Simulation summary

monoclinic Pd6Mn5Ge (space group C2/m) was studied in DFT-r2SCAN, where its mean Bader basin volume (Mn) equals 11.4 Å³, its mean Bader basin volume (Pd) equals 17.6 Å³ and its mean Bader basin volume (Ge) equals 14.7 Å³.

Within r2SCAN+rVV10 shifted to the HSE06 gap, rhombohedral GdNa3Br3Cl3 (space group R3) is found to have an onset of direct absorption at 1 per μm of 5.79 eV, a theoretical onset above band gap of 0.27 eV, an onset of direct absorption at 10 per μm of 7.03 eV, a direct absorption at 589 nm of 0.00 per μm and an efficiency of an ideal solar cell 0.5 μm thick by direct absorption of 0.0 %.

Within r2SCAN+U, double perovskite FeSr2SbO6 (space group P2_1/c) is found to have an energy above hull of 0.0 meV/atom, a density of 5.97 g/cm³ and a formation energy with spin-orbit coupling of -2.459 eV/atom.

rhombohedral Ti4PdS8 (space group R-3m) was studied in DFT-r2SCAN, where its interband ε2 (3 eV) equals 7.6 and its interband ε2 (5 eV) equals 7.8.